Computed values

| crystal | symmetry | theory | result |
|---|---|---|---|
| NH4Zn(NH3)PO4 | P21/c | r2SCAN+rVV10 | zinc 3d occupation number per atom 9.9; normalized first moment of the occupied Zn 3d projected density of states about the VBM -3.83 eV; phosphorus 3p occupation number per atom 1.1; normalized first moment of the occupied P 3p projected density of states about the VBM -4.65 eV; oxygen 2p occupation number per atom 5.1; normalized first moment of the occupied O 2p projected density of states about the VBM -2.47 eV |
| K2O12Te3V | R-3m | DFT-r2SCAN | in-plane (ab) electron effective mass 1.5 m_e; effective mass of electrons along the crystallographic c axis 1.1 m_e |